First-principles data

| Compound | Space group | Theory | Remark | Heat of formation [eV atom⁻¹] |
|---|---|---|---|---|
| ordered Zr1.5Ti0.5N | Amm2, no. 38 | WC | doubtful: it includes the strain energy of another functional's geometry | -1.38 |
| GaNb6Pt | Pm-3, no. 200 | DFT-HSE06 | - | -0.38 |
| Mg2Pt4Pd2B | I4/mmm | DFT-PBEsol | - | -0.66 |
| AgF6KZr | P312, no. 149 | rSCAN | doubtful: it includes the strain energy of another functional's geometry | -3.21 |
| BaGe2Rh3 | P6/mmm, no. 191 | r²SCAN+SOC | - | -0.71 |
| Mo3Ag | P2/m | DFT-r2SCAN | - | 0.40 |
| Fe2S3Y | P-3m1, no. 164 | DFT-r2SCAN | not the ground state | -1.05 |
| ordered IrSbSe0.75S0.25 | R3, no. 146 | WC | doubtful: it includes the strain energy of another functional's geometry | -0.50 |
| InPdRhY | F-43m, no. 216 | DFT-PBEsol | - | -0.74 |
| AsCaCu | P63/mmc, no. 194 | r²SCAN+D3(BJ) | doubtful: it includes the strain energy of another functional's geometry | -0.95 |
| ordered Sc0.25Ga0.25Al0.5N | P-42m, no. 111 | SCAN+rVV10 | - | -1.43 |
| Al4Ir5W | P4/mmm, no. 123 | BEEF-vdW | - | -0.80 |
| ordered Hf0.5Zr0.5Se1.75Te0.25 | Pm, no. 6 | DFT (LDA) | doubtful: it includes the strain energy of another functional's geometry | -1.26 |
| Al2Cd3InY6 | Immm, no. 71 | PET-OMat-S (machine-learned potential) | - | -0.42 |
| Se5TeTi3 | P31m, no. 157 | GAM | doubtful: it includes the strain energy of another functional's geometry | -0.57 |
| Hf2Br5Cl | Amm2 | r²SCAN+D3(BJ) | - | -1.76 |
| AlGa2In3P6 | P3m1, no. 156 | DFT-r2SCAN | - | -0.44 |
| NaLiCa2SbP | Pm | DFT-r2SCAN | - | -0.99 |
| Sc2GaN3 | Pmmm | DFT-r2SCAN | - | -1.46 |
| Cu2MgSe3SnTe | Cm, no. 8 | DFT-r2SCAN | - | -0.55 |
| CaF6Sr2 | Immm, no. 71 | DFT-PBEsol | - | -3.95 |
| CHfV | Pmn21, no. 31 | BEEF-vdW | - | -0.49 |
| Ir2ZnAl | P4/mmm | DFT (LDA) | - | -0.70 |
| CoRuSc4 | I422, no. 97 | DFT-HSE06 | - | -0.31 |